{"formula": "Y6BSe3S2", "sg": "C2/m, monoclinic", "xc": "r2SCAN", "reflectivity at 450 nm [%]": 19, "reflectivity at 550 nm [%]": 24, "reflectivity at 633 nm [%]": 32, "reflectivity at 650 nm [%]": 33}
{"formula": "TiFeRh4Zn2", "sg": "P4/mmm", "xc": "r2SCAN", "reflectivity at 450 nm [%]": 59, "reflectivity at 550 nm [%]": 56, "reflectivity at 633 nm [%]": 55, "reflectivity at 650 nm [%]": 56}
{"formula": "SnSb", "sg": "Cmcm, orthorhombic", "xc": "r²SCAN+rVV10", "reflectivity at 450 nm [%]": 74, "reflectivity at 550 nm [%]": 70, "reflectivity at 633 nm [%]": 71, "reflectivity at 650 nm [%]": 70}
{"formula": "Y4SnN3", "sg": "P63/mmc, hexagonal", "xc": "r2SCAN", "reflectivity at 450 nm [%]": 31, "reflectivity at 550 nm [%]": 36, "reflectivity at 633 nm [%]": 42, "reflectivity at 650 nm [%]": 43}
{"formula": "Ta2VRu", "sg": "P4/mmm, tetragonal", "xc": "r2SCAN", "reflectivity at 450 nm [%]": 57, "reflectivity at 550 nm [%]": 62, "reflectivity at 633 nm [%]": 60, "reflectivity at 650 nm [%]": 60}
{"formula": "Mg5TaPt6", "sg": "Cmmm, orthorhombic", "xc": "r2SCAN", "reflectivity at 450 nm [%]": 58, "reflectivity at 550 nm [%]": 63, "reflectivity at 633 nm [%]": 62, "reflectivity at 650 nm [%]": 61}
{"formula": "Y8Sb3AsTe4", "sg": "R-3m", "xc": "r²SCAN+rVV10", "reflectivity at 450 nm [%]": 33, "reflectivity at 550 nm [%]": 29, "reflectivity at 633 nm [%]": 24, "reflectivity at 650 nm [%]": 23}
{"formula": "CaPd6Sb4", "sg": "P-6m2, hexagonal", "xc": "r2SCAN", "reflectivity at 450 nm [%]": 35, "reflectivity at 550 nm [%]": 50, "reflectivity at 633 nm [%]": 56, "reflectivity at 650 nm [%]": 58}
{"formula": "Zr4Ru5Sn", "sg": "P4/mmm, tetragonal", "xc": "r2SCAN", "reflectivity at 450 nm [%]": 50, "reflectivity at 550 nm [%]": 49, "reflectivity at 633 nm [%]": 50, "reflectivity at 650 nm [%]": 51}
{"formula": "Ta4W3Cr", "sg": "P4/mmm, tetragonal", "xc": "r2SCAN", "reflectivity at 450 nm [%]": 50, "reflectivity at 550 nm [%]": 48, "reflectivity at 633 nm [%]": 52, "reflectivity at 650 nm [%]": 53}
{"formula": "Y2Rh3IrSi4", "sg": "P-4m2, tetragonal", "xc": "r2SCAN", "reflectivity at 450 nm [%]": 40, "reflectivity at 550 nm [%]": 52, "reflectivity at 633 nm [%]": 55, "reflectivity at 650 nm [%]": 56}
{"formula": "YMgSi2", "sg": "I41/amd, tetragonal", "xc": "r2SCAN", "reflectivity at 450 nm [%]": 50, "reflectivity at 550 nm [%]": 51, "reflectivity at 633 nm [%]": 52, "reflectivity at 650 nm [%]": 52}
{"formula": "Ta3Zn3C", "sg": "Fd-3m, cubic", "xc": "r2SCAN", "reflectivity at 450 nm [%]": 47, "reflectivity at 550 nm [%]": 48, "reflectivity at 633 nm [%]": 50, "reflectivity at 650 nm [%]": 50}
{"formula": "CeAm2O6", "sg": "P-3m1", "xc": "r2SCAN", "reflectivity at 450 nm [%]": 19, "reflectivity at 550 nm [%]": 15, "reflectivity at 633 nm [%]": 9, "reflectivity at 650 nm [%]": 10}
{"formula": "MgRh2Sn", "sg": "P4/mmm, tetragonal", "xc": "r2SCAN", "reflectivity at 450 nm [%]": 50, "reflectivity at 550 nm [%]": 50, "reflectivity at 633 nm [%]": 51, "reflectivity at 650 nm [%]": 51}
{"formula": "ordered In0.75Ga0.25", "sg": "Imm2, orthorhombic", "xc": "r2SCAN", "reflectivity at 450 nm [%]": 91, "reflectivity at 550 nm [%]": 91, "reflectivity at 633 nm [%]": 92, "reflectivity at 650 nm [%]": 92}